DFT results

| Compound | Functional | Remark | Thermochemical threshold energy at 0 K [eV] |
|---|---|---|---|
| the gas-phase dissociative electron attachment e⁻ + InF2Br → InFBr + F⁻ | ωB97M-V//ωB97X-D3(BJ) | not checked against measurements | 1.09 |
| gas-phase reaction e + ReO3Br → ReO3 + Br⁺ + 2e | CCSD(T)//ωB97X-D3(BJ) | not checked against measurements; some of this molecule's thresholds have a large triples correction | 15.24 |